Simulation summary

BaSrRu2O6 (Amm2, orthorhombic) | PBE | maximum first-shell bond length around strontium 2.638 Å
zirconium(IV) sulfide (P-3m1, trigonal), -1% (0001) biaxial strain | B3LYP | calculated energy gap 1.72 eV; vs experiment: ZrS2 (P-3m1): band gap 1.68 eV (n-type)
Ni5CuBi2 (Amm2, orthorhombic) | MACE-MPA-0 (machine-learned potential) | E_form 0.12 eV per atom
ZrSi2O6 (C222, orthorhombic), under 2 GPa | rigid-ion Morse (force field) | mean atomic volume 17.4 Å³ per atom
Ruddlesden-Popper Sr2ZrO4 (I4/mmm), at 4 GPa | PET-OMat-S (machine-learned potential) | Hill-averaged shear modulus GH 72.70 GPa | VRH-averaged elastic modulus E 185.0 GPa | elastic stiffness constant C11 272.9 GPa | elastic stiffness constant C12 53.15 GPa | elastic stiffness constant C13 79.34 GPa | elastic stiffness constant C33 248.5 GPa
GaFe3O6 (R3, rhombohedral) | PBEsol (remark: doubtful) | electron effective mass 3.06 mₑ
Ge2S3Se (P3m1, trigonal), cell parameters taken from Sn2S3Se | PBE+D3(BJ) (remark: doubtful: the gap is so narrow that the bands may be crossed or inverted) | calculated energy gap 0.13 eV
Cu2GaAlO4 (P2/m), at 7.5 GPa | PBE+D3 | mean atomic volume 10.2 Å³ per atom
Ca3Hf3Cd2C2 (P-4m2, tetragonal), +3% (001) biaxial strain | LDA (remark: doubtful: the average over energy may be far from the value at the Fermi level itself, and can even change the other way) | N(E) within ~0.2 eV of EF 0.890 states/eV per atom
ZrSSe (P3m1, trigonal) | HSE06 | calculated energy gap 1.10 eV; vs experiment: ZrSSe (P-3m1): band gap 1.46 eV (single crystal, n-type, approximate)
Ga3Al2As3Sb2 (I-4m2), at 1.5 GPa | PBEsol | calculated energy gap 0.39 eV
WTi3Si3Ge (Pm, monoclinic) | RPBE+SOC | N(E) within ~0.2 eV of EF 0.519 states/eV per atom
CsKClI (R3m), +1.12% shear strain between [1-100] and [0001] | PBE | average nearest-neighbor distance 3.425 Å | d_min(K–first shell) 3.320 Å | maximum first-shell bond length around potassium 3.568 Å
PbCdTe2 (Cm) | LDA (remark: doubtful) | mean atomic volume 29.9 Å³ per atom
GeSi5C5Sn (P3m1, trigonal), +0.5% (0001) biaxial strain | PBE | lattice strain perpendicular to the (0001) planes -0.290 %
KLaZr2O6 (Fm-3m, cubic) | SevenNet-l3i5 (machine-learned potential) | E_form -3.03 eV per atom